At the HSE06 (relaxed in HSE06) level, a V_O filled by two H in amorphous InGaZnO4 (site-averaged value) (remark: a learned potential made the glass; not checked against measurements; the RPA puts such levels lower in energy; some of its traps are shallow in r2SCAN, and may ionise in a larger cell) shows a transition level ε(2+/0) measured down from the CBM of -0.55 eV and a depth of the ε(+2/0) transition level below the CBM, after any downhill hop at each charge of -0.46 eV.